{"formula": "BiSnCu", "sg": "R-3m, rhombohedral", "case": "at 3 GPa", "xc": "r2SCAN+SOC", "volume per atom [Å³ per atom]": 23.5}